Calculated properties

According to r²SCAN, a regular Ga-O bond near the interface of SiO2-covered polar GaN faces (0.0 Å into the GaN from interface 1, the Ga face, (0001), of GaN against SiO2, total charge 0, reaction: among the atoms of Ga-O + HF, a step that breaks Ga-O, Ga-F and O-H and forms Ga-F, Ga-O and O-H) (remark: one path at one site in one model; a more direct path may be much lower; may include a change elsewhere in the stack; only H's modes are counted, with one too many at the saddle; not checked against measurements) has a ΔZPE of the forward barrier for H of -0.019 eV, a zero-point energy of the transition state minus that of the reactant state, with deuterium of -0.014 eV, a zero-point energy correction to the reverse barrier for hydrogen of -0.019 eV, a zero-point correction to the reverse barrier with deuterium of -0.014 eV, a zero-point energy of the products minus that of the reactants, with hydrogen of 0.000 eV and a change in reaction energy due to zero-point energy, deuterated of 0.000 eV.